Simulation summary

At the N12 level, the lithium rhenium oxide Li<sub>2</sub>ReO<sub>3</sub> in R-3c (remark: not the ground state) shows a total magnetic moment per atom of 0.1 μB per atom.
At the LDA (VWN) level, tin ditelluride (SnTe<sub>2</sub>) in P6<sub>3</sub>mc ((0001)-plane biaxial strain: -3%, cell clamped out of plane) (remark: doubtful) shows a density of electronic states g(E) within roughly 0.2 eV on either side of the Fermi level of 0.513 states/eV per atom.
At the MACE-MPA-0+D3(BJ) (machine-learned potential) level, BaHfSb<sub>2</sub>O<sub>8</sub> in C2/m (under biaxial strain of +0.75% in the (001) plane) shows a volume per atom of 17 Å3/atom.
According to DFT-PBEsol, BaAg<sub>2</sub>ZrTeS<sub>2</sub>Se in P1 has a computed energy band gap of 1.4 eV.
According to GLLB-SC, Sr<sub>4</sub>PBiS in I4mm (under 3 GPa) has a m<sub>h</sub>* (harmonic average over directions) of 0.626 m₀.
At the EV93 level, TiIrO3 in R3c shows a density of electronic states g(E) within roughly 0.2 eV on either side of the Fermi level of 0.555 states/eV per atom, a spin polarization ratio near the Fermi energy of 95.31 % and a largest local spin magnetic moment μ<sub>spin</sub> of 0.632 Bohr magnetons.
According to r2SCAN+rVV10, Pb<sub>4</sub>MgSe<sub>2</sub>Te<sub>3</sub> in I4mm has a volume per atom of 31 Å3/atom.
At the hybrid DFT (HSE06) level, HgAsP in C2 (-3.6% uniaxial strain along [010], other dimensions held) shows a density of electronic states g(E) within roughly 0.2 eV on either side of the Fermi level of 0.222 states/eV per atom.
At the PBE0 level, the lithium cadmium indium selenide LiCd<sub>2</sub>InSe<sub>4</sub> in I-42m (under biaxial strain of -3% in the (001) plane) shows a computed energy band gap of 2.6 eV.
According to optB88-vdW, CuZnAlO3 in P3m1 has a density of electronic states g(E) within roughly 0.2 eV on either side of the Fermi level of 0.337 states/eV per atom.
At the DFT (r2SCAN) level, the Mg-Nb-Fe compound MgNbFe<sub>2</sub> in Fm-3m (remark: doubtful: the cell is unstable against strain in DFT) shows a single-crystal elastic constant C11 of 80.28 GPa, a single-crystal elastic constant C12 of 107.7 GPa and a single-crystal elastic constant C44 of 60.45 GPa.
At the DFT-PBEsol level, the Mn-Nb compound Mn<sub>2</sub>Nb<sub>5</sub> in I4/mmm shows a total magnetic moment per atom of 0.2 μB per atom.